Calculated properties

Crystal & Space group & Case & Theory & Remark & Result \\
\hline
an O vacancy with added Cl near the interface of HfO2/SiO2 on Si(001) & - & 0.1 Å into the amorphous SiO2 from interface 1, the upper (001) face of Si against SiO2 & DFT-r2SCAN & one site in one model; the passivant doesn't stay bonded at the defect; its rebonding leaves an atom further out short of a bond; not checked against measurements & binding energy E$_{b}$ referenced to an isolated Cl atom, positive for a bound state, with the defect charge unchanged at 0 2.12 eV \\
ferroelectric LiNbO3 & R3c & Cr on Li's site & DFT-HSE06 & less sure for a partly filled d or f shell; the host's gap is unsure; this method missed its lab check & (2+/+) double donor level below the conduction band 0.73 eV \\
cubic Laves phase LaAl$_{2}$ & Fd$\bar{3}$m & - & RPBE + Boltzmann transport & the same calculation in r2SCAN missed its lab check & phonon-limited electrical resistivity at 295 K 56.5 uOhm cm; phonon-limited electrical resistivity at 373 K 71.4 uOhm cm \\
a-In$_{2}$O$_{3}$ & - & O atom (neighbours In at 2.12 Å (which has 6 O), In at 2.13 Å (5 O), In at 2.17 Å (6 O), In at 2.17 Å (6 O)), non-defective cell, melt-quench realization 6 & r²SCAN ΔSCF & not checked against measurements; a learned potential made the glass & O 1s binding energy relative to the average for oxygen in the defect-free film 0.01 eV \\